First-principles data

crystal & system & theory & result \\
\hline
transition state of the gas-phase ligand metathesis of SiF4 with SiCl4 yielding SiClF3 and SiCl3F & on the singlet potential energy surface & ωB97X-D3(BJ) & length of the breaking Si–F bond 1.89 angstrom; Si-F Mayer bond order (breaking bond) 0.56; length of the breaking Si–Cl bond 2.29 angstrom; Si-Cl Mayer bond order (breaking bond) 0.67; length of the forming Si–Cl bond 2.17 angstrom; Mayer bond order of the forming Si-Cl bond 0.83 \\
the reactant complex of the gas-phase ligand exchange InF3 + SiCl(CH3)3 → InClF2 + SiF(CH3)3 & singlet & ωB97X-D3(BJ) & Si-F bond distance (bond that forms during the reaction) 3.47 angstrom; Si–F Mayer BO (bond made in the reaction) 0.00 \\